Computed values

CdAlSbSe (R3m)
functional: r2SCAN
E_f: -0.5 eV/atom